[DFT (r2SCAN)] Zr3NbC4 (space group R-3m) (remark: metallic, and in good metals electrons carry most of the heat): ratio of bulk modulus to shear modulus = 1.34, longitudinal elastic wave velocity (vl) = 8.55 km/s, transverse sound velocity = 5.23 km/s, average sound velocity = 5.78 km/s, Debye temperature = 740 K, theoretical minimum κL = 2.0 W/m-K
[r2SCAN+rVV10] terbium antimonide (TbSb2) (space group Cmce) (remark: metallic, and in good metals electrons carry most of the heat): ratio of bulk modulus to shear modulus = 1.87, longitudinal elastic wave velocity (vl) = 3.77 km/s, transverse sound velocity = 2.11 km/s, average sound velocity = 2.35 km/s, Debye temperature = 231 K, theoretical minimum κL = 0.49 W/m-K
[DFT (r2SCAN)] intermetallic YZrZn17 (space group R3m) (remark: metallic, and in good metals electrons carry most of the heat): ratio of bulk modulus to shear modulus = 1.53, longitudinal elastic wave velocity (vl) = 5.07 km/s, transverse sound velocity = 3.00 km/s, average sound velocity = 3.32 km/s, Debye temperature = 400 K, theoretical minimum κL = 1.0 W/m-K
[DFT (r2SCAN)] Sc6CSe3S2 (space group C2/m) (remark: metallic, and in good metals electrons carry most of the heat): ratio of bulk modulus to shear modulus = 1.47, longitudinal elastic wave velocity (vl) = 6.50 km/s, transverse sound velocity = 3.88 km/s, average sound velocity = 4.29 km/s, Debye temperature = 486 K, theoretical minimum κL = 1.1 W/m-K
[DFT (r2SCAN)] intermetallic Ca2Mg (space group I4/mmm) (remark: metallic, and in good metals electrons carry most of the heat): ratio of bulk modulus to shear modulus = 1.70, longitudinal elastic wave velocity (vl) = 5.00 km/s, transverse sound velocity = 2.87 km/s, average sound velocity = 3.19 km/s, Debye temperature = 289 K, theoretical minimum κL = 0.55 W/m-K
[r2SCAN+rVV10] C14H14CoN8O2 (space group P2_1/c): ratio of bulk modulus to shear modulus = 1.98, longitudinal elastic wave velocity (vl) = 3.97 km/s, transverse sound velocity = 2.18 km/s, average sound velocity = 2.43 km/s, Debye temperature = 341 K, theoretical minimum κL = 1.0 W/m-K
[DFT (r2SCAN)] intermetallic Mg5AgIn4 (space group P4/mmm) (remark: metallic, and in good metals electrons carry most of the heat): ratio of bulk modulus to shear modulus = 4.53, longitudinal elastic wave velocity (vl) = 3.49 km/s, transverse sound velocity = 1.44 km/s, average sound velocity = 1.63 km/s, Debye temperature = 174 K, theoretical minimum κL = 0.45 W/m-K
[r2SCAN+U] AgFeGe2O6 (space group C2/c): ratio of bulk modulus to shear modulus = 2.28, longitudinal elastic wave velocity (vl) = 5.68 km/s, transverse sound velocity = 2.99 km/s, average sound velocity = 3.34 km/s, Debye temperature = 433 K, theoretical minimum κL = 1.2 W/m-K
[DFT (r2SCAN)] intermetallic Mn2CuSn2 (space group Pmma) (remark: metallic, and in good metals electrons carry most of the heat): ratio of bulk modulus to shear modulus = 1.84, longitudinal elastic wave velocity (vl) = 4.12 km/s, transverse sound velocity = 2.31 km/s, average sound velocity = 2.58 km/s, Debye temperature = 294 K, theoretical minimum κL = 0.72 W/m-K
[r2SCAN+U] copper magnesium manganese oxide (Cu3MgMn4O12) (space group Im-3): ratio of bulk modulus to shear modulus = 1.82, longitudinal elastic wave velocity (vl) = 8.29 km/s, transverse sound velocity = 4.67 km/s, average sound velocity = 5.19 km/s, Debye temperature = 738 K, theoretical minimum κL = 2.2 W/m-K
[DFT (r2SCAN)] manganese iron silicide (MnFeSi2) (space group P2_1) (remark: metallic, and in good metals electrons carry most of the heat): ratio of bulk modulus to shear modulus = 1.64, longitudinal elastic wave velocity (vl) = 7.57 km/s, transverse sound velocity = 4.40 km/s, average sound velocity = 4.88 km/s, Debye temperature = 646 K, theoretical minimum κL = 1.8 W/m-K
[DFT (r2SCAN)] intermetallic La2IrAgAu (space group P4/nmm) (remark: metallic, and in good metals electrons carry most of the heat): ratio of bulk modulus to shear modulus = 2.93, longitudinal elastic wave velocity (vl) = 3.23 km/s, transverse sound velocity = 1.56 km/s, average sound velocity = 1.76 km/s, Debye temperature = 178 K, theoretical minimum κL = 0.41 W/m-K
[r2SCAN+rVV10] intermetallic Ba4PdCu (space group P2/m) (remark: metallic, and in good metals electrons carry most of the heat): ratio of bulk modulus to shear modulus = 2.29, longitudinal elastic wave velocity (vl) = 2.12 km/s, transverse sound velocity = 1.11 km/s, average sound velocity = 1.25 km/s, Debye temperature = 104 K, theoretical minimum κL = 0.19 W/m-K
[DFT (r2SCAN)] intermetallic Nb6MnGa (space group Pm-3) (remark: metallic, and in good metals electrons carry most of the heat): ratio of bulk modulus to shear modulus = 1.80, longitudinal elastic wave velocity (vl) = 5.84 km/s, transverse sound velocity = 3.30 km/s, average sound velocity = 3.67 km/s, Debye temperature = 423 K, theoretical minimum κL = 1.0 W/m-K
[r2SCAN+rVV10] RbPbInCl6 (space group P-31c): ratio of bulk modulus to shear modulus = 3.55, longitudinal elastic wave velocity (vl) = 2.50 km/s, transverse sound velocity = 1.13 km/s, average sound velocity = 1.27 km/s, Debye temperature = 119 K, theoretical minimum κL = 0.26 W/m-K
[DFT (r2SCAN)] intermetallic Nb4Ni5Sn5 (space group I-4): ratio of bulk modulus to shear modulus = 1.93, longitudinal elastic wave velocity (vl) = 5.39 km/s, transverse sound velocity = 2.98 km/s, average sound velocity = 3.32 km/s, Debye temperature = 373 K, theoretical minimum κL = 0.90 W/m-K